Calculations on Ba2BiInS5 (Cmc21) (on the r2SCAN+rVV10 structure) with an optimally tuned hybrid with spin-orbit coupling yield a calculated least direct gap of 2.79 eV.